TS of the addition reaction MoO₂Cl₂(g) + BCl₃(g) → MoO(BCl₂O)Cl₃(g), on the singlet surface; ωB97X-D3(BJ); B···Cl separation in the bond undergoing cleavage 2.00 angstrom; breaking-bond B-Cl MBO 0.68; interatomic distance R(Mo-Cl) of the incipient bond 2.55 angstrom; Mayer bond order of the forming Mo-Cl bond 0.64; interatomic distance R(B-O) of the incipient bond 1.48 angstrom; Mayer bond order of the forming B-O bond 0.85
gaseous BCl2(iPr-amd), iPr-amd: N,N'-diisopropylacetamidinato; PBE0-D3(BJ); B-Cl internuclear separation (center-ligand) 1.826 angstrom; smallest B-N interatomic distance, central atom to ligand 1.570 angstrom; longest center-to-ligand B-N distance 1.573 angstrom; IAO atomic charge at the B centre 0.23 e; q_Bader(B), central atom 2.13 e
gaseous BCl2(NMe2), name: dichloro(dimethylamino)borane; ωB97X-D3(BJ); center-to-ligand B-Cl separation 1.772 angstrom; distance between B and N 1.388 angstrom; Cl–B–Cl angle 116 °; Cl–B–N valence angle 122 °
gaseous [BCl2(NEt2)]2; PBE0-D3(BJ); B-Cl internuclear separation (center-ligand) 1.831 angstrom; smallest B-N interatomic distance, central atom to ligand 1.610 angstrom; longest center-to-ligand B-N distance 1.618 angstrom; IAO atomic charge at the B centre 0.21 e; q_Bader(B), central atom 2.08 e; through-space distance between the two central atoms 2.200 angstrom